First-principles data

With DFT-PBEsol, we obtain for Ge3Si3N8 (P-6) (-3% biaxial strain in the (0001) plane) a mean electron effective mass of 0.42 m_e.
Calculations on BaCaSn2O6 (P4/mmm) with DFT-PBEsol yield a mean electron effective mass of 0.20 m_e.
Calculations on MgZn5O6 (Cm) (+1.6% biaxial strain in the (001) plane, other dimensions held) with DFT-PBE yield a mean electron effective mass of 0.17 m_e.
Calculations on C₅Si₄Sn (P3m1) with DFT-PBE yield a mean electron effective mass of 0.42 m_e.
With DFT-PBEsol, we obtain for AgLiO₆Ta₂ (R3) a mean electron effective mass of 0.86 m_e.
Calculations on Cd₃PbSe₄ (Cm) with DFT (LDA) (remark: doubtful: the k-points may have missed a band edge, or a crossing of bands) yield a mean electron effective mass of 0.31 m_e.
With PW91, we obtain for HgK₆Te₄ (P6₃mc) a mean electron effective mass of 0.29 m_e.
Calculations on Ca2TiSnO6 (Pmm2) with DFT-PBEsol (remark: doubtful) yield a mean electron effective mass of 0.69 m_e.
Calculations on Cd₃S₂Se (Cm) (-1.5% (100) biaxial strain) with TPSS yield a mean electron effective mass of 0.12 m_e.
With DFT-PBEsol, we obtain for HfO₄Ti (I4̄m2) (-2.4% (001) biaxial strain) (remark: doubtful) a mean electron effective mass of 0.82 m_e.
Calculations on 24R-SiC (R3m) (-1.5% biaxial strain in the (0001) plane, other dimensions held) with GFN1-xTB (tight binding) yield a mean electron effective mass of 0.58 m_e. In experiments on unstrained SiC (phase not stated), the electron mass is 0.6 m_e.
Calculations on wurtzite BP (+1% biaxial strain in (0001), no Poisson relaxation) with RPBE (remark: doubtful) yield a mean electron effective mass of 0.32 m_e. When unstrained BP (zincblende, F-43m) is measured, the electron mass is 0.67 m_e (300 K).
With optB88-vdW, we obtain for Ba₂O₆TiZr (P4/mmm) (under +3.6% shear between [100] and [001]) (remark: doubtful) a mean electron effective mass of 0.71 m_e.
With DFT-PBE, we obtain for Cd₂Mg₃Se₂Te₃ (Cm) a mean electron effective mass of 0.14 m_e.
Calculations on Cd₂HgS₃ (P3m1) with DFT (LDA) (remark: doubtful: the gap is so narrow that the bands may be inverted) yield a mean electron effective mass of 0.03 m_e.
Calculations on Al₇N₈Y (Cmmm) with DFT-PBE (remark: doubtful) yield a mean electron effective mass of 0.40 m_e.
Calculations on Al₂InO₆Sc (R3) (-1% (0001) biaxial strain) with DFT-PBE yield a mean electron effective mass of 0.43 m_e.
Calculations on GeSi (I4̄m2) (-2.4% (001) biaxial strain) with GLLB-SC yield a mean electron effective mass of 0.27 m_e.
With revTPSS, we obtain for O₅SbTa (Pmmm) a mean electron effective mass of 0.40 m_e.
With DFT (r2SCAN), we obtain for Cl₄MgZn (Cmmm) a mean electron effective mass of 0.40 m_e.
Calculations on AlGa₃In₂N₆ (Cm) (+1.5% (001) biaxial strain) with DFT (LDA) yield a mean electron effective mass of 0.12 m_e.
With r²SCAN+rVV10, we obtain for B₂NP (P6̄m2) a mean electron effective mass of 0.24 m_e.
With DFT (LDA), we obtain for Br₃Cl₃Cs₂Ge₂ (Cm) (+2.4% biaxial strain in (001), no Poisson relaxation) a mean electron effective mass of 0.13 m_e.
Calculations on Br₂F₂Sn (Cmmm) (+1.2% (010) biaxial strain) with DFT (LDA) yield a mean electron effective mass of 0.40 m_e.
Calculations on LaNaO₆Ti₂ (P4/mmm) with DFT-PBEsol (remark: doubtful) yield a mean electron effective mass of 0.60 m_e.
Calculations on Cu₂GaInO₄ (P3̄m1) with DFT-PBE yield a mean electron effective mass of 0.44 m_e.
Calculations on Hf₂O₈TiZr (I4̄) (-1.2% (100) biaxial strain) with r²SCAN+D3(BJ) (remark: doubtful) yield a mean electron effective mass of 2.85 m_e.
Calculations on GeN₈Si₅ (Pm) (-2.4% strain applied along the [010] axis) with GFN1-xTB (tight binding) yield a mean electron effective mass of 0.88 m_e.
With DFT-PBE, we obtain for AlInO₃ (R3̄c) a mean electron effective mass of 0.27 m_e.
With DFT-PBE, we obtain for SnGeSiO6 (Cc) a mean electron effective mass of 0.39 m_e.
With DFT (r2SCAN), we obtain for Ba₂GaNbO₆ (Pmm2) (remark: doubtful) a mean electron effective mass of 0.71 m_e.
Calculations on Pb4Sn2P2O13 (Imm2) (on the lattice of Pb4Sn2Sb2O13) with DFT-PBE yield a mean electron effective mass of 0.48 m_e.